| formula | space group | system | functional | result | lab value |
|---|---|---|---|---|---|
| Al5NAs4 | R3m | - | DFT (PBEsol) | D_calc 3.680 g/cm³; mean nearest-neighbour distance 2.285 Å; a-axis length 3.849 Å; length of lattice vector c 47.33 Å; average of the 4 shortest interatomic distances from the N site 2.171 Å | - |
| wurtzite BeSe | P63mc | - | DFT (PBEsol) | D_calc 4.314 g/cm³; mean nearest-neighbour distance 2.221 Å; a-axis length 3.619 Å; length of lattice vector c 5.971 Å; shortest distance between beryllium and a neighbouring atom 2.221 Å | BeSe (sphalerite, F-43m): density = 4.315 g/cm³ |
| FeNi3 | R-3m | - | DFT (PBE) | D_calc 8.671 g/cm³; mean nearest-neighbour distance 2.501 Å; a-axis length 2.501 Å; length of lattice vector c 24.59 Å; shortest distance between nickel and a neighbouring atom 2.501 Å | - |
| NbZrPb2O6 | Fm-3m | biaxially strained by +0.8% in the (001) plane | DFT (PBEsol) | D_calc 8.331 g/cm³; mean nearest-neighbour distance 2.192 Å; min. Zr–1NN distance 2.079 Å; maximum first-shell bond length around zirconium 2.107 Å; lattice strain Δd/d_0 of the (001) planes -0.485 % | - |
| Co3Nb3Ge2Si | P-62m | - | DFT (PBEsol) | D_calc 8.560 g/cm³; mean nearest-neighbour distance 2.440 Å; a-axis length 6.198 Å; length of lattice vector c 3.667 Å; average of the 15 shortest interatomic distances from the Nb site 2.878 Å | - |
| AgTi3 | Pm-3m | biaxially strained by -1% in the (001) plane | DFT (PBE) | D_calc 6.112 g/cm³; mean nearest-neighbour distance 2.868 Å; min. Ag–1NN distance 2.868 Å; maximum first-shell bond length around silver 2.902 Å; lattice strain Δd/d_0 of the (001) planes 1.323 % | - |
| sodium molybdate | Cmcm | - | DFT (PBE) | D_calc 3.110 g/cm³; mean nearest-neighbour distance 1.940 Å; a-axis length 6.309 Å; cell length b 9.623 Å; length of lattice vector c 7.245 Å; average of the 4 shortest interatomic distances from the Mo site 1.780 Å | Na2MoO4 (cubic, H1_1 type, Fd-3m): density = 3.6 g/cm³ |
| RuIrSi4 | R-3m | - | DFT (PBEsol) | D_calc 7.521 g/cm³; mean nearest-neighbour distance 2.451 Å; a-axis length 3.825 Å; length of lattice vector c 21.21 Å; average of the 8 shortest interatomic distances from the Ir site 2.465 Å | - |